Calculated properties

KCoO2 [P4/nmm]
functional: a learned potential, on slabs that it relaxed and DFT didn't
average surface energy of the equilibrium crystal shape from slabs relaxed with a machine-learned potential rather than DFT: 0.51 J/m^2
area fraction of the dominant facet family in the Wulff shape (MLIP-relaxed slabs, no DFT relaxation): 53 %
flatness of the Wulff polyhedron based on surface slabs relaxed only with a machine-learned force field: 2.4
Wulff shape elongation (MLIP-relaxed slabs, no DFT relaxation): 1
Wulff shape sphericity (MLIP-relaxed slabs, no DFT relaxation): 0.81

Zr$_{3}$Mg$_{2}$Sb$_{3}$ [P6$_{3}$/mcm], face: (0 0 1)
functional: a learned potential, on slabs that it relaxed and DFT didn't
average surface energy of the equilibrium crystal shape from slabs relaxed with a machine-learned potential rather than DFT: 0.75 J/m^2
area fraction of the dominant facet family in the Wulff shape (MLIP-relaxed slabs, no DFT relaxation): 61 %
flatness of the Wulff polyhedron based on surface slabs relaxed only with a machine-learned force field: 1
Wulff shape elongation (MLIP-relaxed slabs, no DFT relaxation): 1.18
Wulff shape sphericity (MLIP-relaxed slabs, no DFT relaxation): 0.91
A({001})/A$_{total}$ in the Wulff construction (slabs relaxed by MLIP only, not DFT): 4 %

Rh$_{6}$Ca$_{2}$Li$_{6}$As$_{7}$ [P$\bar{6}$], face: (0 0 1)
functional: a learned potential, on slabs that it relaxed and DFT didn't
average surface energy of the equilibrium crystal shape from slabs relaxed with a machine-learned potential rather than DFT: 1.17 J/m^2
area fraction of the dominant facet family in the Wulff shape (MLIP-relaxed slabs, no DFT relaxation): 55 %
flatness of the Wulff polyhedron based on surface slabs relaxed only with a machine-learned force field: 1.03
Wulff shape elongation (MLIP-relaxed slabs, no DFT relaxation): 1
Wulff shape sphericity (MLIP-relaxed slabs, no DFT relaxation): 0.96
A({001})/A$_{total}$ in the Wulff construction (slabs relaxed by MLIP only, not DFT): 6 %

Zr$_{4}$Li$_{2}$O$_{3}$ [R$\bar{3}$m]
functional: a learned potential, on slabs that it relaxed and DFT didn't
average surface energy of the equilibrium crystal shape from slabs relaxed with a machine-learned potential rather than DFT: 1.02 J/m^2
area fraction of the dominant facet family in the Wulff shape (MLIP-relaxed slabs, no DFT relaxation): 58 %
flatness of the Wulff polyhedron based on surface slabs relaxed only with a machine-learned force field: 2.86
Wulff shape elongation (MLIP-relaxed slabs, no DFT relaxation): 1
Wulff shape sphericity (MLIP-relaxed slabs, no DFT relaxation): 0.76